First-principles data

We ran DFT-LDA on Pd2Ga in I4/mmm (compare: structure) and found that its calculated LDA band gap is 0.00 eV. When marcasite LiO2 in Pnnm (compare: mixture) is calculated with DFT-LDA, the calculated LDA band gap is 0.00 eV. When BaRh2Zn in R-3m (compare: structure) is calculated with DFT-LDA, the calculated LDA band gap is 0.00 eV. We ran DFT-LDA on dehydroxylated pyrophyllite (Al2Si4O11) in P-1 (compare: mixture) and found that its calculated LDA band gap is 4.24 eV.